Computed values

| Compound | Space group | Theory | Result |
|---|---|---|---|
| LiIrPtAl | R3m | DFT (r2SCAN) | magnetic moment 0.00 μB per atom |
| LaZn2 | Imma | PBEsol with the coupling to phonons | Sommerfeld coefficient γ 11.28 mJ/(mol K²) |
| PbLaSbTe4 | P2/m | DFT (r2SCAN) | magnetic moment 0.00 μB per atom |
| beta-Li3TaO4 | - | the Bethe-Salpeter equation (on r2SCAN's bands) | total oscillator strength of the first bright exciton 0.13 per nm³; height of the lowest singlet exciton above the lowest triplet 345.7 meV; best-polarised oscillator strength of the first bright exciton 0.4 per nm³; binding energy of the lowest singlet exciton by the Bethe-Salpeter equation 1.372 eV; height of the first bright exciton above the lowest singlet 53 meV; separation of the lowest singlet from the first that isn't dark 0.000 meV |